{"formula": "clean Co(0001)", "case": "bis(ethylcyclopentadienyl)ruthenium adsorbed on a full inhibitor layer of bis(dimethylamino)dimethylsilane (bound by SiMe2(NMe2)2 → SiC6H17N2* + ½ H2; 0.7 per nm²), 1.47 nm² cell", "xc": "r2SCAN+rVV10", "remark": "the inhibitors move aside, over an unknown barrier", "minimum C(molecule)–Co(surface) distance [Å]": 2.05, "minimum Ru(molecule)–Co(surface) distance [Å]": 2.50, "height of the precursor Ru atom above the topmost heavy atom of the undisturbed layer [Å]": -2.4, "total Bader charge of the adsorbed molecule [e]": -0.50}